Simulation summary

crystal  space group  theory  remark  result
hexagonal GaMn12Sc2Ge11  P-6m2  DFT (PBE)  -  magnetic moment 0.89 Bohr magnetons per atom
tetragonal MnLiKS2  I-4m2  DFT (PBE)  not the ground state  highest spin magnetic moment among all atomic sites 4.086 Bohr magnetons